DFT results

tetragonal HfPt5Sn (P4/mmm)
functional: DFT-r2SCAN
net spin moment: 0.0 Bohr magnetons per atom

ZrNb2Cl6 (P-1), (01-1) surface
functional: r2SCAN+rVV10
surface formation energy: 0.3 J/m²